Relaxed structures from a DFT study of interstitial H near the interface of HfO2 on Ga-terminated GaAs(001)

They can include metastable forms and reference structures, such as a clean host or a free molecule. Learned potentials proposed many of the starting structures, and made any amorphous part.

A periodic cell (As40Ga48H3Hf38O87, charge -1), relaxed in r2SCAN:
216
Lattice="11.3358 0 0 0 11.3358 0 0.2078 -0.655 27.7449" pbc="T T T"
Ga 8.298 0.416 0.248
Ga 3.423 10.865 0.22
Ga 5.553 8.329 0.267
Ga 11.083 3.103 0.38
Ga 5.912 2.693 0.452
Ga 2.534 5.528 0.476
Ga 0.448 8.166 0.608
Ga 8.706 5.613 0.785
H 10.237 9.921 1.417
As 7.212 9.788 1.562
As 4.352 1.296 1.683
As 9.88 1.497 1.731
As 4.244 6.869 1.756
As 1.818 9.768 1.75
As 1.382 4.045 1.922
As 7.169 4.17 1.938
As 10.159 7.031 2.036
Ga 11.047 10.823 2.51
Ga 5.806 11.171 3.085
Ga 2.863 2.568 3.249
Ga 5.692 5.57 3.243
Ga 8.587 8.492 3.208
Ga 8.587 2.777 3.333
Ga 2.99 8.329 3.284
Ga 0.116 5.529 3.404
As 1.355 1.115 4.477
As 7.167 1.268 4.611
As 4.299 4.095 4.606
As 7.157 7.002 4.597
As 4.391 9.822 4.618
As 10.047 9.873 4.584
As 1.564 6.97 4.727
As 10.016 4.125 4.766
Ga 2.879 -0.077 5.961
Ga 8.639 -0.077 6.03
Ga 0.19 2.629 6.003
Ga 5.761 2.712 6.018
Ga 0.103 8.438 6.031
Ga 5.783 8.416 6.043
Ga 2.967 5.531 6.095
Ga 8.56 5.589 6.063
As 4.344 1.291 7.411
As 1.523 4.104 7.448
As 10.006 7.011 7.437
As 7.206 9.833 7.437
As 10.046 1.321 7.48
As 7.165 4.141 7.484
As 4.378 6.989 7.484
As 1.526 9.826 7.478
Ga 5.77 -0.092 8.837
Ga 2.983 2.727 8.835
Ga 0.089 5.546 8.804
Ga 0.094 -0.109 8.908
Ga 8.622 2.727 8.895
Ga 5.774 5.58 8.918
Ga 2.931 8.393 8.897
Ga 8.588 8.412 8.852
As 1.585 1.334 10.263
As 7.178 1.298 10.297
As 4.345 4.142 10.307
As 10.037 4.186 10.298
As 1.501 6.903 10.255
As 7.197 7.028 10.318
As 4.38 9.838 10.289
As 9.949 9.815 10.297
Ga 0.222 2.797 11.642
Ga 11.361 8.312 11.585
Ga 2.981 -0.064 11.707
Ga 5.786 2.74 11.701
Ga 2.899 5.516 11.746
Ga 8.624 5.619 11.716
Ga 5.781 8.455 11.748
Ga 8.492 -0.167 11.782
As 10.105 1.349 12.902
As 1.513 9.7 12.871
As 7.189 4.226 13.13
As 4.345 6.998 13.059
As 4.392 1.382 13.183
As 9.974 7.02 13.19
As 1.524 4.118 13.278
As 7.064 9.798 13.353
Ga 11.171 10.88 14.072
Ga 8.617 2.638 14.253
Ga 2.798 8.302 14.398
Ga 5.593 5.504 14.497
Ga 0.282 5.844 14.524
Ga 6.02 0.33 14.689
Ga 3.28 3.001 14.657
Ga 8.696 8.505 14.714
O 7.61 1.266 14.918
O 9.816 9.961 14.965
O 1.662 6.98 15.097
O 4.312 4.401 15.329
H 3.371 9.267 15.46
O 0.576 -0.129 15.739
O 9.052 2.982 16.053
O 3.136 2.039 16.184
O 5.951 6.111 16.21
O 11.1 5.452 16.287
O 8.227 7.818 16.402
O 5.836 0.844 16.491
O 10.916 8.125 16.512
O 5.501 9.135 16.861
Hf 1.666 0.927 17.027
Hf 7.841 1.462 17.025
Hf 10.489 10.189 16.964
O 0.778 2.777 17.132
O 3.333 -0.212 17.187
O 8.765 -0.191 17.22
Hf 1.428 7.022 17.159
O 3.494 7.275 17.207
Hf 10.414 3.83 17.294
Hf 4.245 5.26 17.282
Hf 6.402 7.591 17.534
O 2.214 5.143 17.636
O 1.696 8.997 17.798
Hf 9.735 7.336 17.91
Hf 3.794 9.332 17.911
Hf 4.564 1.39 17.967
O 11.38 0.297 18.192
O 4.089 3.477 18.284
O 9.265 5.319 18.32
O 6.56 1.981 18.643
O 9.178 2.337 18.57
O 5.361 6.057 18.741
O 10.309 9.166 18.761
Hf 1.996 3.554 18.865
O 0.216 6.939 18.88
O 7.924 7.817 18.934
O 2.489 1.529 18.965
O 4.931 -0.149 19.206
O 11.274 3.856 19.201
O 5.049 8.451 19.378
Hf 0.889 8.966 19.685
Hf 10.602 1.141 19.859
O 2.731 10.07 20.042
O 2.549 7.34 20.072
Hf 9.634 4.714 20.206
Hf 7.668 2.131 20.311
O 8.839 0.456 20.441
O 2.306 4.607 20.574
Hf 4.528 6.75 20.562
O 0.228 10.748 20.675
O 7.726 4.126 20.849
Hf 4.893 9.989 20.818
Hf 7.934 8.053 20.881
Hf 2.31 0.432 21.147
O 0.812 1.886 21.056
O 9.739 2.752 21.091
O 9.281 6.546 21.113
O 5.06 4.754 21.32
O 6.787 9.701 21.326
O 6.452 6.811 21.373
O 11.172 5.095 21.543
Hf 1.462 6.394 21.509
O 0.457 8.181 21.538
O 3.503 2.185 21.694
O 9.263 9.397 21.659
O 6.742 1.168 21.815
O 4.388 8.352 21.975
O 4.156 -0.07 22.15
Hf 3.416 4.065 22.235
Hf 8.093 -0.366 22.296
O 3.245 6.219 22.443
Hf 11.273 3.134 22.46
Hf 6.7 4.963 22.46
Hf 11.085 9.867 22.655
O 1.634 10.752 22.76
Hf 10.055 6.334 23.106
O 9.923 0.198 23.17
O 1.652 3.897 23.217
O 7.993 6.292 23.349
Hf 4.732 1.476 23.387
O 9.91 4.26 23.536
O 0.703 6.433 23.538
O 6.383 3.066 23.573
O 10.136 8.34 23.777
Hf 4.169 7.653 23.873
O 0.35 1.983 24.028
O 5.578 5.656 24.062
O 7.678 10.295 24.108
O 3.93 3.423 24.194
O 4.367 9.786 24.433
O 2.999 1.122 24.493
O 6.058 8.019 24.578
O 2.311 8.311 24.555
Hf 2.435 10.4 24.722
O 5.899 0.728 24.835
O 0.193 10.252 24.804
Hf 1.939 2.933 25.086
Hf 10.572 0.729 25.171
O 3.357 6.144 25.246
O 9.147 2.172 25.314
O 9.649 6.288 25.299
Hf 7.415 6.552 25.31
Hf 6.177 9.88 25.312
Hf 7.135 2.367 25.351
Hf 1.406 6.574 25.441
O 7.768 4.411 25.518
Hf 9.865 4.261 25.572
O 0.624 4.568 25.563
Hf 4.764 4.719 25.706
Hf 9.928 8.817 25.681
O 8.016 8.36 26.139
O 0.531 1.815 26.464
O 9.575 10.706 26.478
O 11.459 7.923 26.575
O 2.532 10.655 26.631
O 5.738 3.091 26.658
O 3.106 3.874 26.654
O 5.869 6.253 26.703
O 7.274 0.936 27.177
O 5.129 9.27 27.165
H 8.243 5.94 27.503
O 1.754 6.245 27.514
O 10.051 3.775 27.571

A periodic cell (As40Ga48H3Hf38O87, charge -1), relaxed in r2SCAN:
216
Lattice="11.3358 0 0 0 11.3358 0 0.2078 -0.655 27.7449" pbc="T T T"
Ga 8.313 0.378 0.241
Ga 5.535 8.316 0.25
Ga 3.381 10.849 0.197
Ga 5.928 2.676 0.421
Ga 11.07 3.058 0.391
Ga 2.517 5.54 0.463
Ga 0.418 8.16 0.562
Ga 8.691 5.593 0.776
As 7.203 9.788 1.544
As 4.368 1.293 1.624
As 4.219 6.88 1.748
As 1.681 9.811 1.73
As 9.912 1.406 1.766
As 1.333 4.095 1.919
As 7.152 4.162 1.929
As 10.124 7.059 2.006
Ga 0.073 11.208 3.035
Ga 2.988 2.733 3.114
Ga 5.796 11.194 3.077
Ga 5.71 5.612 3.235
Ga 2.911 8.35 3.239
Ga 8.591 8.534 3.19
Ga 8.584 2.771 3.32
H 2.79 0.031 3.392
Ga 0.063 5.566 3.423
As 1.793 1.016 4.328
As 7.158 1.273 4.612
As 4.314 4.168 4.627
As 7.175 7.041 4.59
As 4.375 9.805 4.56
As 10.023 9.902 4.615
As 1.54 6.986 4.73
As 9.988 4.128 4.769
Ga 0.234 2.55 5.859
Ga 5.755 2.726 6.012
Ga 8.544 5.598 6.045
Ga 0.081 8.442 6.046
Ga 5.759 8.418 6.009
Ga 8.608 -0.057 6.081
Ga 2.928 5.55 6.129
Ga 2.983 11.155 6.088
As 1.472 4.09 7.421
As 9.987 7.009 7.441
As 7.167 9.83 7.439
As 4.353 1.323 7.452
As 10.042 1.363 7.468
As 7.151 4.155 7.481
As 4.364 7.005 7.485
As 1.489 9.821 7.519
Ga 2.941 2.761 8.836
Ga 0.085 5.542 8.797
Ga 8.564 8.416 8.848
Ga 5.769 -0.084 8.865
Ga 11.385 -0.077 8.915
Ga 8.604 2.727 8.891
Ga 5.751 5.584 8.916
Ga 2.918 8.388 8.92
As 1.569 1.34 10.263
As 7.169 1.305 10.317
As 4.327 4.146 10.311
As 10.02 4.189 10.292
As 1.484 6.9 10.266
As 7.176 7.031 10.316
As 4.367 9.842 10.3
As 9.925 9.82 10.296
Ga 0.201 2.798 11.636
Ga 11.341 8.316 11.581
Ga 2.966 -0.058 11.707
Ga 5.76 2.735 11.706
Ga 8.605 5.619 11.705
Ga 8.479 -0.167 11.794
Ga 2.886 5.518 11.753
Ga 5.769 8.456 11.758
As 10.094 1.348 12.91
As 1.499 9.703 12.862
As 7.17 4.228 13.121
As 4.329 7.002 13.071
As 4.379 1.37 13.194
As 9.955 7.014 13.181
As 1.513 4.105 13.272
As 7.054 9.796 13.366
Ga 11.17 10.883 14.074
Ga 8.598 2.642 14.244
Ga 2.768 8.303 14.396
Ga 5.574 5.491 14.493
Ga 0.265 5.827 14.497
Ga 6 0.315 14.711
Ga 3.26 2.981 14.659
Ga 8.693 8.496 14.713
O 7.575 1.283 14.916
O 9.821 9.948 14.961
O 1.626 6.981 15.077
O 4.292 4.386 15.328
H 3.314 9.267 15.482
O 0.593 -0.154 15.741
O 9.051 2.975 16.042
O 3.134 2.003 16.182
O 5.936 6.089 16.208
O 11.115 5.421 16.27
O 8.208 7.806 16.4
O 5.845 0.795 16.525
O 10.874 8.088 16.508
O 5.467 9.097 16.838
Hf 1.685 0.891 17.039
Hf 7.849 1.454 17.014
Hf 10.495 10.166 16.958
O 0.773 2.737 17.144
Hf 1.377 6.975 17.136
O 8.779 -0.201 17.208
O 3.446 7.24 17.169
O 3.36 -0.241 17.265
Hf 10.417 3.808 17.285
Hf 4.229 5.241 17.275
Hf 6.399 7.577 17.515
O 2.197 5.114 17.625
O 1.646 8.967 17.764
Hf 9.706 7.327 17.926
Hf 3.74 9.24 17.869
Hf 4.581 1.399 17.999
O 11.392 0.261 18.194
O 4.083 3.47 18.288
O 9.252 5.301 18.305
O 6.588 2.033 18.611
O 9.201 2.315 18.557
O 5.335 6.075 18.729
O 10.296 9.151 18.76
Hf 1.98 3.535 18.864
O 0.193 6.915 18.88
O 7.899 7.818 18.939
O 2.482 1.521 18.977
O 11.271 3.862 19.193
O 4.957 0.036 19.384
O 5.019 8.481 19.357
Hf 0.878 8.957 19.669
Hf 10.595 1.117 19.847
O 2.542 7.325 20.045
O 2.734 10.057 20.008
Hf 9.628 4.7 20.193
Hf 7.665 2.115 20.305
O 8.828 0.437 20.427
O 2.29 4.588 20.572
Hf 4.516 6.751 20.557
O 0.224 10.729 20.661
O 7.72 4.112 20.841
Hf 4.887 9.996 20.816
Hf 7.928 8.043 20.886
O 0.807 1.868 21.044
Hf 2.327 0.43 21.114
O 9.733 2.735 21.078
O 9.277 6.535 21.096
O 5.042 4.749 21.303
O 6.775 9.685 21.345
O 6.44 6.802 21.362
O 11.159 5.072 21.539
Hf 1.449 6.379 21.486
O 0.46 8.171 21.52
O 9.258 9.396 21.64
O 3.51 2.171 21.693
O 6.753 1.162 21.823
O 4.375 8.34 21.969
O 4.135 -0.099 22.185
Hf 3.406 4.053 22.229
Hf 8.091 -0.376 22.297
Hf 6.685 4.946 22.441
O 3.231 6.208 22.424
Hf 11.266 3.107 22.454
Hf 11.084 9.86 22.63
O 1.625 10.757 22.736
O 9.924 0.2 23.149
Hf 10.047 6.303 23.091
O 1.643 3.878 23.212
O 7.985 6.263 23.329
Hf 4.723 1.459 23.387
O 9.914 4.233 23.541
O 0.696 6.416 23.516
O 6.371 3.057 23.562
O 10.127 8.313 23.733
Hf 4.168 7.635 23.859
O 0.361 1.961 24.026
O 5.569 5.641 24.052
O 7.714 10.272 24.122
O 3.918 3.413 24.191
O 4.369 9.757 24.438
O 3.002 1.112 24.503
O 6.067 8.001 24.547
O 2.302 8.296 24.522
Hf 2.437 10.384 24.683
O 5.913 0.703 24.822
O 11.515 10.23 24.769
Hf 1.934 2.921 25.083
Hf 10.575 0.711 25.16
O 3.349 6.13 25.231
O 9.156 2.158 25.295
Hf 7.144 2.351 25.326
O 9.637 6.274 25.278
Hf 7.408 6.528 25.293
Hf 6.186 9.85 25.302
Hf 1.4 6.57 25.412
O 7.769 4.391 25.502
Hf 9.865 4.245 25.576
O 0.62 4.563 25.564
Hf 9.903 8.801 25.628
Hf 4.757 4.701 25.697
O 8 8.342 26.128
O 0.522 1.799 26.465
O 11.427 7.911 26.532
O 9.6 10.677 26.483
O 5.742 3.068 26.627
O 2.498 10.623 26.596
O 3.1 3.87 26.655
O 5.864 6.236 26.69
O 7.334 0.939 27.174
O 5.114 9.253 27.151
H 8.25 5.904 27.466
O 1.758 6.275 27.497
O 10.04 3.737 27.578

A periodic cell (As40Ga48H3Hf38O87, net moment 1 μB), relaxed in r2SCAN:
216
Lattice="11.3358 0 0 0 11.3358 0 0.2078 -0.655 27.7449" pbc="T T T"
Ga 8.302 0.362 0.227
Ga 5.519 8.32 0.234
Ga 3.361 10.866 0.19
Ga 5.926 2.677 0.411
Ga 11.066 3.059 0.368
Ga 2.524 5.549 0.446
Ga 0.401 8.151 0.557
Ga 8.684 5.586 0.764
As 7.188 9.783 1.541
As 4.358 1.3 1.629
As 9.914 1.396 1.741
As 4.212 6.892 1.749
As 1.656 9.815 1.731
As 1.337 4.093 1.892
As 7.151 4.155 1.923
As 10.12 7.046 2.002
Ga 0.059 11.217 3.03
Ga 2.97 2.738 3.108
Ga 5.789 11.184 3.075
Ga 5.707 5.612 3.218
Ga 2.907 8.359 3.24
Ga 8.585 8.526 3.173
Ga 8.575 2.736 3.293
Ga 0.093 5.568 3.398
H 2.641 0.164 3.554
As 1.675 1.126 4.429
As 7.154 1.261 4.604
As 4.327 4.151 4.61
As 7.18 7.027 4.58
As 4.378 9.793 4.589
As 10.032 9.88 4.598
As 9.982 4.129 4.717
As 1.544 6.983 4.726
Ga 8.602 -0.086 6.047
Ga 0.105 2.687 6.043
Ga 5.763 2.718 6.008
Ga 8.547 5.587 6.049
Ga 0.082 8.428 6.045
Ga 5.774 8.398 6.021
Ga 2.952 5.551 6.096
Ga 2.978 11.154 6.102
As 4.365 1.315 7.445
As 1.52 4.111 7.447
As 9.99 6.999 7.437
As 7.177 9.819 7.436
As 10.018 1.307 7.488
As 7.157 4.144 7.477
As 4.371 6.989 7.482
As 1.492 9.803 7.514
Ga 0.078 5.545 8.812
Ga 0.073 -0.105 8.935
Ga 5.776 -0.099 8.864
Ga 2.965 2.733 8.855
Ga 8.601 2.728 8.904
Ga 5.761 5.575 8.919
Ga 2.929 8.377 8.919
Ga 8.568 8.403 8.852
As 1.574 1.33 10.268
As 7.174 1.293 10.313
As 4.337 4.14 10.312
As 10.025 4.179 10.294
As 1.493 6.894 10.264
As 7.178 7.023 10.316
As 4.372 9.834 10.295
As 9.928 9.806 10.297
Ga 0.205 2.79 11.644
Ga 11.345 8.306 11.586
Ga 2.973 -0.069 11.712
Ga 5.769 2.727 11.71
Ga 8.605 5.613 11.71
Ga 8.483 -0.176 11.799
Ga 2.892 5.51 11.757
Ga 5.772 8.45 11.76
As 10.097 1.34 12.908
As 1.503 9.694 12.86
As 7.173 4.22 13.121
As 4.332 6.996 13.068
As 4.383 1.363 13.19
As 9.958 7.008 13.178
As 1.516 4.101 13.268
As 7.056 9.791 13.364
Ga 11.176 10.876 14.074
Ga 8.601 2.634 14.244
Ga 2.773 8.295 14.4
Ga 5.575 5.485 14.492
Ga 0.267 5.822 14.497
Ga 6.001 0.309 14.715
Ga 3.262 2.977 14.657
Ga 8.697 8.493 14.713
O 7.577 1.276 14.909
O 9.821 9.947 14.954
O 1.626 6.977 15.072
O 4.29 4.383 15.32
H 3.322 9.273 15.469
O 0.594 -0.157 15.738
O 9.051 2.971 16.036
O 3.132 1.998 16.173
O 5.934 6.086 16.203
O 11.114 5.418 16.264
O 8.206 7.802 16.391
O 5.844 0.794 16.523
O 10.871 8.087 16.501
O 5.463 9.098 16.832
Hf 1.683 0.89 17.039
Hf 7.848 1.453 17.013
Hf 10.493 10.167 16.956
O 0.773 2.738 17.141
Hf 1.373 6.976 17.135
O 8.776 -0.204 17.202
O 3.442 7.242 17.159
O 3.359 -0.24 17.265
Hf 10.414 3.806 17.283
Hf 4.225 5.242 17.272
Hf 6.397 7.577 17.508
O 2.195 5.117 17.623
O 1.642 8.969 17.759
Hf 9.704 7.327 17.921
Hf 3.737 9.239 17.865
Hf 4.58 1.401 17.998
O 11.386 0.263 18.19
O 4.078 3.471 18.283
O 9.25 5.302 18.298
O 6.586 2.035 18.606
O 9.198 2.316 18.551
O 5.328 6.08 18.724
O 10.293 9.152 18.756
Hf 1.975 3.537 18.86
O 0.189 6.915 18.877
O 7.895 7.822 18.929
O 2.478 1.523 18.976
O 11.266 3.862 19.191
O 4.952 0.05 19.392
O 5.014 8.488 19.354
Hf 0.875 8.961 19.666
Hf 10.59 1.123 19.843
O 2.538 7.332 20.04
O 2.73 10.061 20.006
Hf 9.623 4.705 20.187
Hf 7.657 2.122 20.302
O 8.821 0.445 20.426
O 2.283 4.592 20.569
Hf 4.511 6.759 20.553
O 0.22 10.734 20.658
O 7.715 4.119 20.835
Hf 4.88 10.002 20.813
Hf 7.924 8.054 20.875
O 0.802 1.873 21.042
Hf 2.321 0.435 21.109
O 9.726 2.743 21.075
O 9.27 6.541 21.091
O 5.037 4.758 21.299
O 6.769 9.692 21.338
O 6.438 6.81 21.355
O 11.153 5.081 21.535
Hf 1.445 6.386 21.48
O 0.453 8.175 21.517
O 9.253 9.404 21.635
O 3.506 2.176 21.69
O 6.745 1.171 21.825
O 4.373 8.345 21.969
O 4.126 -0.096 22.186
Hf 3.4 4.06 22.222
Hf 8.082 -0.369 22.289
Hf 11.261 3.116 22.445
Hf 6.682 4.961 22.429
O 3.224 6.214 22.422
Hf 11.078 9.864 22.624
O 1.618 10.763 22.736
O 9.915 0.204 23.148
Hf 10.041 6.313 23.082
O 1.638 3.885 23.211
O 7.981 6.274 23.328
Hf 4.717 1.463 23.378
O 9.908 4.242 23.538
O 0.69 6.422 23.515
O 6.37 3.073 23.561
O 10.117 8.319 23.728
Hf 4.164 7.643 23.856
O 0.349 1.972 24.022
O 5.567 5.655 24.045
O 7.698 10.279 24.115
O 3.915 3.418 24.185
O 4.362 9.769 24.443
O 2.994 1.118 24.501
O 2.299 8.302 24.523
O 6.057 8.013 24.558
Hf 2.428 10.393 24.677
O 5.906 0.716 24.821
O 11.506 10.231 24.767
Hf 10.565 0.712 25.145
Hf 1.93 2.924 25.074
O 3.346 6.131 25.228
O 9.148 2.163 25.299
Hf 7.138 2.363 25.311
O 9.629 6.287 25.282
Hf 7.402 6.539 25.286
Hf 6.179 9.868 25.301
Hf 1.4 6.577 25.403
O 7.763 4.404 25.507
Hf 9.861 4.256 25.565
O 0.616 4.572 25.569
Hf 9.898 8.799 25.624
Hf 4.757 4.702 25.681
O 7.994 8.351 26.135
O 0.521 1.799 26.457
O 11.424 7.916 26.538
O 9.592 10.677 26.478
O 5.741 3.069 26.628
O 2.473 10.63 26.599
O 3.103 3.875 26.652
O 5.856 6.243 26.69
O 7.312 0.916 27.18
O 5.09 9.268 27.168
H 8.233 5.916 27.484
O 1.768 6.294 27.502
O 10.034 3.738 27.573

A periodic cell (As40Ga48H3Hf38O87, net moment 1 μB), relaxed in r2SCAN:
216
Lattice="11.3358 0 0 0 11.3358 0 0.2078 -0.655 27.7449" pbc="T T T"
Ga 8.293 0.399 0.206
Ga 5.505 8.309 0.228
Ga 3.311 10.812 0.159
Ga 5.925 2.773 0.402
Ga 11.048 3.066 0.367
Ga 2.509 5.559 0.448
Ga 0.386 8.162 0.581
Ga 8.693 5.606 0.777
As 4.133 1.487 1.427
As 7.25 9.74 1.411
As 9.942 1.366 1.736
As 4.222 6.869 1.748
As 1.678 9.815 1.773
As 1.307 4.112 1.893
As 7.173 4.161 1.953
As 10.111 7.064 2.041
H 5.099 0.779 2.358
Ga 0.13 11.248 3.095
Ga 2.858 2.734 3.171
Ga 5.707 5.597 3.244
Ga 2.917 8.313 3.247
Ga 8.555 8.561 3.223
Ga 8.607 2.707 3.288
Ga 0.078 5.57 3.41
Ga 6.411 10.522 3.595
As 1.501 1.288 4.593
As 7.19 1.275 4.644
As 4.312 4.125 4.61
As 7.166 7.016 4.611
As 4.328 9.755 4.629
As 10.066 9.886 4.612
As 9.981 4.118 4.73
As 1.543 6.964 4.741
Ga 2.914 -0.135 6.029
Ga 5.751 2.711 6.027
Ga 8.645 -0.069 6.077
Ga 0.106 2.694 6.065
Ga 2.953 5.531 6.105
Ga 8.537 5.562 6.064
Ga 0.095 8.422 6.06
Ga 5.736 8.371 6.073
As 4.346 1.288 7.426
As 9.986 6.989 7.437
As 7.185 9.815 7.427
As 10.05 1.309 7.527
As 1.518 4.107 7.464
As 7.153 4.126 7.499
As 4.362 6.948 7.523
As 1.51 9.808 7.507
Ga 0.072 5.544 8.819
Ga 5.773 -0.113 8.851
Ga 2.968 2.714 8.853
Ga 8.607 2.718 8.921
Ga 2.929 8.374 8.924
Ga 8.565 8.397 8.85
Ga 0.096 -0.12 8.952
Ga 5.764 5.55 8.951
As 1.584 1.322 10.282
As 7.169 1.28 10.31
As 4.333 4.117 10.326
As 10.025 4.177 10.305
As 1.489 6.891 10.266
As 7.18 7.019 10.323
As 4.377 9.826 10.299
As 9.929 9.797 10.298
Ga 0.206 2.783 11.647
Ga 11.343 8.299 11.59
Ga 2.983 -0.078 11.719
Ga 5.771 2.709 11.719
Ga 8.604 5.61 11.714
Ga 8.48 -0.188 11.797
Ga 2.889 5.503 11.758
Ga 5.773 8.445 11.767
As 10.093 1.331 12.904
As 1.504 9.69 12.86
As 7.171 4.213 13.12
As 4.33 6.99 13.071
As 4.386 1.349 13.203
As 9.957 7.002 13.181
As 1.516 4.093 13.272
As 7.057 9.785 13.37
Ga 11.181 10.877 14.074
Ga 8.599 2.628 14.239
Ga 2.768 8.291 14.399
Ga 5.574 5.476 14.49
Ga 0.265 5.815 14.493
Ga 6 0.297 14.73
Ga 3.262 2.97 14.659
Ga 8.704 8.491 14.71
O 7.568 1.278 14.912
O 9.827 9.946 14.953
O 1.618 6.976 15.068
O 4.287 4.378 15.322
H 3.307 9.273 15.475
O 0.601 -0.155 15.738
O 9.055 2.969 16.028
O 3.135 1.996 16.179
O 5.935 6.077 16.201
O 11.117 5.417 16.263
O 8.204 7.798 16.385
O 5.849 0.779 16.539
O 10.863 8.085 16.5
O 5.458 9.087 16.808
Hf 1.688 0.89 17.045
Hf 7.851 1.455 17.009
Hf 10.497 10.168 16.954
O 0.77 2.736 17.145
Hf 1.359 6.97 17.131
O 3.429 7.235 17.141
O 8.781 -0.202 17.2
O 3.367 -0.238 17.29
Hf 10.412 3.806 17.28
Hf 4.221 5.242 17.27
Hf 6.401 7.576 17.492
O 2.19 5.116 17.622
O 1.632 8.968 17.752
Hf 3.727 9.221 17.833
Hf 9.698 7.333 17.923
Hf 4.582 1.417 18.006
O 11.389 0.263 18.191
O 4.075 3.479 18.289
O 9.242 5.307 18.291
O 9.203 2.321 18.543
O 6.592 2.061 18.592
O 5.318 6.1 18.718
O 10.29 9.156 18.755
Hf 1.966 3.543 18.864
O 0.182 6.916 18.878
O 7.887 7.831 18.922
O 2.471 1.532 18.98
O 11.261 3.875 19.189
O 4.995 8.515 19.341
O 4.942 0.132 19.455
Hf 0.873 8.973 19.663
Hf 10.585 1.132 19.836
O 2.53 7.343 20.035
O 2.722 10.075 20.008
Hf 9.617 4.72 20.181
Hf 7.652 2.137 20.296
O 8.814 0.458 20.413
Hf 4.503 6.777 20.547
O 2.274 4.601 20.571
O 0.21 10.744 20.654
O 7.708 4.135 20.828
Hf 4.865 10.022 20.807
Hf 7.917 8.07 20.866
O 0.796 1.887 21.036
Hf 2.321 0.454 21.102
O 9.719 2.757 21.069
O 9.262 6.555 21.084
O 5.026 4.776 21.287
O 6.43 6.828 21.348
O 6.761 9.71 21.312
O 11.145 5.097 21.532
Hf 1.438 6.398 21.478
O 0.446 8.187 21.514
O 9.245 9.415 21.628
O 3.5 2.187 21.698
O 6.747 1.193 21.824
O 4.366 8.361 21.966
O 4.115 -0.091 22.204
Hf 3.396 4.075 22.221
Hf 8.071 -0.354 22.273
Hf 11.257 3.134 22.436
Hf 6.672 4.977 22.417
O 3.218 6.229 22.418
Hf 11.067 9.878 22.616
O 1.602 10.788 22.732
O 9.901 0.218 23.142
Hf 10.035 6.328 23.077
O 1.631 3.905 23.208
O 7.974 6.286 23.321
Hf 4.704 1.472 23.387
O 9.908 4.259 23.537
O 0.682 6.436 23.516
O 6.357 3.094 23.553
O 10.108 8.334 23.725
Hf 4.15 7.658 23.85
O 0.346 1.989 24.012
O 5.548 5.67 24.03
O 7.664 10.294 24.09
O 3.902 3.431 24.186
O 2.987 1.131 24.517
O 6.045 8.022 24.549
O 2.281 8.318 24.507
O 4.351 9.78 24.456
Hf 2.415 10.406 24.663
O 5.902 0.739 24.834
O 11.492 10.244 24.758
Hf 10.557 0.731 25.129
Hf 1.917 2.944 25.072
O 3.327 6.154 25.23
O 9.14 2.182 25.287
Hf 7.133 2.39 25.299
O 9.628 6.306 25.28
Hf 7.398 6.554 25.275
Hf 6.177 9.87 25.296
Hf 1.382 6.601 25.407
O 7.766 4.426 25.494
Hf 9.856 4.273 25.564
O 0.612 4.595 25.573
Hf 9.899 8.82 25.621
Hf 4.737 4.728 25.668
O 7.986 8.375 26.105
O 9.568 10.708 26.446
O 0.509 1.82 26.45
O 5.74 3.121 26.609
O 11.414 7.939 26.56
O 2.409 10.606 26.591
O 3.092 3.888 26.654
O 5.849 6.252 26.673
O 7.305 0.983 27.206
O 5.05 9.258 27.172
H 8.227 5.92 27.492
O 1.766 6.321 27.513
O 10.021 3.747 27.572
